- GaAs (F-43m) with Sn on 3.12% of the As sites (6.9×10²⁰ cm⁻³), periodic array of neutral dopants, at the undoped r2SCAN lattice, no spin-orbit coupling: HSE06 on r²SCAN geometries (remark: not checked against measurements) unfolded spectral weight at the Fermi level 66 %, Sn-derived fraction of the band at the Fermi level E_F 15 %, band weight on replaced host atom (undoped, at FS) 2.3 %